When Ti8Ta4Sn5C8 [P-6m2, hexagonal] is calculated with DFT-r2SCAN, the enthalpy of formation is -0.78 eV/atom.
We ran DFT-r2SCAN on ZnO [Immm] and found that its enthalpy of formation is -1.55 eV/atom. Experimentally, ZnO (hexagonal, P63mc) has a formation enthalpy of -348 kJ/mol (293 K).